Simulation summary

Calculations on ordered NbW0.75Mo0.25 (Pm, No. 6) (ε_biax = -3% in the (001) plane) with optB88-vdW yield a DOS near EF (about ±0.2 eV) of 0.566 states/eV per atom.